[r2SCAN] orthorhombic Mg5Pd6P (space group Cmmm): reflectivity at 450 nm = 45 %, reflectivity at 550 nm = 52 %, reflectivity at 633 nm = 60 %, reflectivity at 650 nm = 62 %